Relaxed structures from a DFT study of an ordered alloy with C on 1 of 8 As sites in GaAs (F-43m); neutral Ga8As7C cell of symmetry F-43m, in tension along [111]

They can include metastable forms, forms that only their symmetry keeps from distorting, and reference structures, such as a clean host or a free molecule. Many lattices were held, and may come from another functional.

The crystal with its guest (Ga8As7C), relaxed in r2SCAN with the lattice free:
{"group": "F-43m", "cell": {"a": 11.059}, "sites": [["As", "4b", 0, 0, 0.5], ["As", "24g", 0.0045, 0.25, 0.25], ["C", "4a", 0, 0, 0], ["Ga", "16e", 0.1078, 0.1078, 0.1078], ["Ga", "16e", 0.1272, 0.1272, 0.6272]]}
